Calculated properties

At the r²SCAN+rVV10//rev-vdW-DF2 level, SiH2I2 adsorbed on Si-terminated TiSi(210) (axes b < c < a) (remark: the same calculation in rev-vdW-DF2 missed its lab check; some starts fell apart, so it may be short-lived) shows a surface binding energy of the adsorbate, Eb (negative if bound) of -2.03 eV and an energy of formation from HI(g), SiH4(g) and H2(g) of -3.44 eV.

According to RPBE//r²SCAN+rVV10, the reaction Si2H6(g) → SiH3* + SiH3* (dissociative adsorption) at the two atoms of one dimer (bare Si and bare Si) on H-passivated Si(001)-2×1, except at the reaction site, with a single As atom in the closest non-bonded top-layer site of the same type (As site unoccupied by H, 2.36 nm² periodic cell) (remark: r2SCAN+rVV10 missed its lab check on barriers) has an Ea from the adsorbed state of 0.53 eV, an apparent barrier referenced to separated reactants of 0.65 eV, a backward reaction barrier of 2.56 eV and an energetic span δE, max(Ej − Ei) with state j after state i of 0.65 eV.

At the r²SCAN+rVV10 level, Zn_3/AlN(10-10) (clean surface) (lowest in energy among the flat-lying isomers) (remark: the flat form isn't level) shows a shortest Zn-Zn internuclear distance in the cluster of 2.46 Å, a d_min(N_surf) of 1.97 Å, a Q_Bader of the cluster of -0.04 e, a net spin magnetization of the cluster by Hirshfeld partitioning of 0.0 Bohr magnetons and an adhesion energy relative to the free cluster frozen in its supported geometry (positive = bound) of 3.28 eV.

According to rev-vdW-DF2//r²SCAN+rVV10, the reaction [C2H5O]* + HfCl4 → Cl* + [C2H5O]HfCl3 at a full inhibitor layer of ethanol (bound by EtOH + OH* → C2H5O* + H2O; 4.7 per nm²) on OH-terminated amorphous Ta2O5 (4.7 OH nm⁻²) (simulation cell cross-section 1.27 nm²) (remark: not checked against measurements; from a constrained structure, not a true saddle; one patch of a glass that a learned potential made; the products lie above the transition state; the slab has a lower form; the top may be a constrained point on the way into the layer) has a transition-state energy referenced to the reactants at infinite separation of -0.16 eV.

According to ωB97M-V//ωB97X-D3(BJ), the gas-phase dissociation PH2(NH2)⁺ → PH(NH2) + H⁺ (remark: not checked against measurements; a structure keeps a stray imaginary mode) has a dissociation energy (T = 0 K) of 8.10 eV.

At the scalar-relativistic CCSD(T) level, the isolated neutral Na–Ga diatomic system (lowest state found, referenced to the free atoms) (remark: not checked against measurements) shows an interaction energy at a separation of 1.6 Å of 5.769 eV, an interaction energy at a separation of 1.8 Å of 3.050 eV, an interaction energy at a separation of 2 Å of 1.494 eV, an interaction energy at a separation of 2.2 Å of 0.492 eV, an interaction energy at a separation of 2.4 Å of -0.056 eV and an interaction energy at a separation of 2.6 Å of -0.471 eV.

According to rev-vdW-DF2, the band of the antisymmetric Si-O stretch of O bonded to C and Si (mixed with the skeletal bend at Si bonded to C, two O and Si; one mode per cell) at the reacting site after the step Si-H* + Si(nPr)(OMe)3 → Si-Si(nPr)(OMe)2* + MeOH on (2×1)-reconstructed Si(100) surface with each dimer atom capped by a single H (supercell cross-section 1.2 nm²) (remark: the product may have lower forms) has a wave number (harmonic) of 783 1/cm.

At the HSE06 on r²SCAN geometries level, an In atom (bonded to 5 O; 3.46 Å from the defect) at an O vacancy (charge +2; the missing O was bonded to 2 In and 1 Zn; nearest metals In at 2.6 Å, In at 2.6 Å, Zn at 2.9 Å, Ga at 3.1 Å and In at 3.5 Å) in amorphous 3:1:1 indium-gallium-zinc oxide (remark: such values missed their lab check, which had only other elements; a learned potential made the glass; includes a lasting rearrangement of the glass) shows a ¹¹⁵In quadrupolar coupling constant C_Q of 224 MHz.